Simulation summary

* gallium(III) selenide in R3m, No. 160: r2SCAN+rVV10, averaged at 300 K direction-averaged hole mass 0.62 m0
* Li₂SnO₂ in P2₁/m, No. 11: r2SCAN, averaged at 300 K direction-averaged hole mass 1.53 m0
* CuHgSeBr in Pmma, No. 51: r2SCAN+D4, averaged at 300 K direction-averaged hole mass 2.14 m0
* BaPb2S3 in Immm: r2SCAN+rVV10, averaged at 300 K direction-averaged hole mass 0.40 m0